V4AlC3 MAX phase
functional: GGA-PBE
average volume per atom: 10.5 Å^3/atom

Hf2Si3C5 (R3m)
functional: GGA-PBE
directionally averaged hole effective mass (harmonic mean): 0.433 m_e

InGaPBi (Pmm2)
functional: GGA-PBEsol
DOS within ~0.2 eV of EF: 0.156 states/eV per atom
average Fermi velocity: 4.120 10⁵ m/s

SnGe2Te3 (Cm), -3% biaxial strain in the (100) plane, other dimensions held
functional: PET-OMat-S (machine-learned potential)
ΔE vs. the undeformed cell: 17.46 meV/atom
mean in-plane normal stress in the tension-positive convention: -3.289 GPa